ωB97M-V//ωB97X-D3(BJ) run on gaseous ZrCp(OH), name: (cyclopentadienyl)(hydroxo)zirconium (remark: the singlet is spin-contaminated, so the true gap is probably about twice this) finished: electronic energy of the singlet state with respect to the triplet state = 0.09 eV
r2SCAN-D4//ωB97X-D3(BJ) run on gaseous Nb(NH2)2⁺, triplet, cation of: diamidoniobium (remark: the singlet is spin-contaminated, so the true gap is probably about twice this) finished: electronic energy of the singlet state with respect to the triplet state = 0.30 eV
ωB97M-V//ωB97X-D3(BJ) run on gaseous NbS⁻, triplet, anion of: niobium monosulfide (remark: the singlet is spin-contaminated, so the true gap is probably about twice this; a ground state's spin is unsure; spin-contaminated) finished: electronic energy of the singlet state with respect to the triplet state = 0.46 eV
PBE0-D3(BJ)//ωB97X-D3(BJ) run on gaseous RuCl3⁺, triplet, cation of: ruthenium trichloride (remark: the singlet is spin-contaminated, so the true gap is probably about twice this) finished: electronic energy of the singlet state with respect to the triplet state = 0.36 eV